Calculated properties

formula, symmetry, case, theory, magnetization M [μ_B/atom]
UNCl, P4/nmm, "+3% uniaxial strain along [001], other dimensions held", r2SCAN, 0.7